Simulation summary

Crystal & Case & Theory & Remark & ΔE$_{mix}$ vs. isostructural 2D SnGeO$_4$ and 2D SnGeSe$_4$ [meV per atom] \\
\hline
Sn$_2$Ge$_2$Se$_5$O$_3$ & ultrathin sheet & PET-MAD-S 1.6 (machine-learned potential) & doubtful: the cell and its end members may not have kept one structure & 188.1 \\